Computed values

| compound | symmetry | system | theory | remark | result |
|---|---|---|---|---|---|
| CoCu2 | P-62m | - | EAM (force field) | without LO-TO splitting | highest-frequency Γ mode without LO–TO splitting 267 cm-1 |
| Sn2GeSi | C2 | +1.2% uniaxial strain parallel to [100] | HSE06 | - | theoretical energy gap 0.36 eV |
| CsSnAlF6 | P1 | - | PBEsol | - | Debye temperature ΘD from the average sound velocity 208.7 K |
| ScAlN2 | P3m1 | at p = 7.5 GPa | G0W0+BSE | - | ground-state direct-exciton binding energy 0.396 eV; photon energy of the first optically allowed exciton resonance 4.595 eV; refractive index n at 589 nm with electron-hole interaction 2.343 |